With r²SCAN, we obtain for CaYPt intermetallic (space group P-62m) a nearest-neighbour Y–Pt distance of 2.87 Å and a nearest-neighbour Ca–Pt distance of 3.13 Å.
Calculations on Ni14PtAl intermetallic (space group Amm2) with r²SCAN yield a cell volume per atom of 11.0 Å³/atom.
With r²SCAN, we obtain for CaIrGa3 intermetallic (space group I4mm) an enthalpy of formation of -0.56 eV/atom.
With r²SCAN, we obtain for Mg3Rh3Bi intermetallic (space group R-3m) an interband part of Im ε(ω) at a photon energy of 0.5 eV of 34, an interband part of Im ε(ω) at a photon energy of 0.75 eV of 31, an interband part of Im ε(ω) at a photon energy of 1 eV of 35, an interband part of Im ε(ω) at a photon energy of 1.25 eV of 34, an interband part of Im ε(ω) at a photon energy of 1.5 eV of 24 and an interband part of Im ε(ω) at a photon energy of 2 eV of 20.
Calculations on La2Cu4AlGe3 (lanthanum copper aluminum germanide) (space group P-4m2) with r²SCAN yield an ε1 at 633 nm of 3.5 and an imaginary relative permittivity (2nk) at 633 nm of 17.
Calculations on Co3Te4 (cobalt telluride) (space group Fd-3m) with r²SCAN yield a nearest-neighbour Co–Te distance of 2.53 Å.
With r²SCAN, we obtain for Ba2AuAl4Si3 (space group P-4m2) a number of 5p electrons per barium atom in filled states of 5.9, an occupied Ba 5p band centre relative to EF of -13.83 eV, a number of 5d electrons per gold atom in filled states of 9.6, an occupied Au 5d band centre relative to EF of -5.34 eV, a number of 3p electrons per aluminum atom in filled states of 2.2 and an occupied Al 3p band centre relative to EF of -4.11 eV.
With r2SCAN+U, we obtain for NiPtTaO6 (space group P42nm) an average QTAIM charge of Ni of 1.43 e, an average QTAIM charge of Pt of 1.88 e, an average QTAIM charge of Ta of 3.03 e and an average QTAIM charge of O of -1.06 e.
Calculations on Sc5Zr (space group P-62m) with r²SCAN yield a shear elastic modulus of 36.0 GPa, an elastic modulus of 90.4 GPa, a Poisson's ratio σ of 0.26, a density ρ of 3.57 g/cm3, a B of 61.5 GPa and an elastic anisotropy (universal index) of 0.01.
With r²SCAN, we obtain for CuIn intermetallic (space group P6/mmm) an interband part of Im ε(ω) at a photon energy of 3 eV of 7.9 and an interband part of Im ε(ω) at a photon energy of 5 eV of 5.1.
Calculations on Rb2S2O3·H2O (space group C2/m) with HSE06 yield a calculated energy band gap of 4.81 eV.
Calculations on Hf4MnRu3 intermetallic (space group P4/mmm) with r²SCAN yield a product of resistivity and electron mean free path along the least favourable axis of 21.3 ×10⁻¹⁶ Ω m² and a charge-current spin polarization Pj of -1 %.